Calculated properties

Formula	Space group	Case	Theory	Total energy per atom referenced to zero strain [meV/atom]	σ_uniaxial (tensile > 0) [GPa]
F₃N₃Re₂	C2	+1.5% uniaxial strain along [001]	GGA-PBEsol	1.004	1.979
AsCuH₂O₄	Pna2₁	-0.5% uniaxial strain along [010]	PET-OMAD-S (machine-learned potential)	0.040	-0.178
ordered NaBiS₁.₅Se₀.₅	Imm2	-3.6% uniaxial strain along [010]	GGA-PBE	13.58	-5.036
W4S5Te3	P3m1	+2% uniaxial strain along [1-100]	SevenNet-0+D3(BJ) (machine-learned potential)	2.041	1.676